DFT results

crystal  space group  system  theory  remark  result
HfNbCSn(11-20) surface  P-3m1  film thickness 6.5 Å  r²SCAN  -  D(E) averaged from about 0.2 eV below to about 0.2 eV above EF 0.614 states/eV per atom
In2Rh(111) surface  Fm-3m  film thickness 14.5 Å  HISS  doubtful  D(E) averaged from about 0.2 eV below to about 0.2 eV above EF 0.474 states/eV per atom
PdAu2Cu2Zn2  C2/m  -  r²SCAN  -  D(E) averaged from about 0.2 eV below to about 0.2 eV above EF 0.280 states/eV per atom
Sn2CuAu(10-10) surface  P-3m1  film thickness 7.3 Å  HSEsol  -  D(E) averaged from about 0.2 eV below to about 0.2 eV above EF 0.435 states/eV per atom
Ga2CoIr(110) surface  P4/mmm  film thickness 6.3 Å  HSE06  -  D(E) averaged from about 0.2 eV below to about 0.2 eV above EF 0.379 states/eV per atom; spin polarization near the Fermi level -9.81 %; maximum spin magnetic moment on a single atom 1.872 μB
LaRhIn2  Cmcm  (001) surface, 4.0 Å film  HSE06  doubtful  D(E) averaged from about 0.2 eV below to about 0.2 eV above EF 1.162 states/eV per atom
NaPoSe2(101) surface  I4_1/amd  film thickness 5.3 Å  r2SCAN+D3(BJ)+SOC  -  D(E) averaged from about 0.2 eV below to about 0.2 eV above EF 0.284 states/eV per atom
FeVTi2(110) surface  P4/mmm  film thickness 4.1 Å  HSE06  -  D(E) averaged from about 0.2 eV below to about 0.2 eV above EF 0.804 states/eV per atom
VZrGe(001) surface  I4/mmm  film thickness 21.6 Å  vdW-DF-C09  -  D(E) averaged from about 0.2 eV below to about 0.2 eV above EF 0.637 states/eV per atom
TiNb3C2Ge2(11-20) surface  P3m1  film thickness 7.9 Å  HSE12s  -  D(E) averaged from about 0.2 eV below to about 0.2 eV above EF 0.412 states/eV per atom
Heusler AlNi2V  -  -  mBEEF  -  D(E) averaged from about 0.2 eV below to about 0.2 eV above EF 0.762 states/eV per atom; mean magnitude of the group velocity on the Fermi surface 2.744 10⁵ m/s
PtRhMnMg  -  slab cut parallel to the (110) plane, with a thickness of about 9 Å  HISS  -  D(E) averaged from about 0.2 eV below to about 0.2 eV above EF 0.217 states/eV per atom; spin polarization near the Fermi level -28.65 %; maximum spin magnetic moment on a single atom 4.463 μB
BaScP  P4/nmm  (101) surface, 7.8 Å film  r²SCAN  -  D(E) averaged from about 0.2 eV below to about 0.2 eV above EF 1.244 states/eV per atom
InAg3Mg2(11-20) surface  P-3m1  film thickness 9.4 Å  GGA-PBEsol  doubtful  D(E) averaged from about 0.2 eV below to about 0.2 eV above EF 0.420 states/eV per atom
AgBa2O4(001) surface  I4/mmm  film thickness 19.3 Å  HSE06  -  D(E) averaged from about 0.2 eV below to about 0.2 eV above EF 0.066 states/eV per atom
Ga3InAsSb3(010) surface  Cm  film thickness 13.8 Å  r²SCAN  doubtful  D(E) averaged from about 0.2 eV below to about 0.2 eV above EF 0.367 states/eV per atom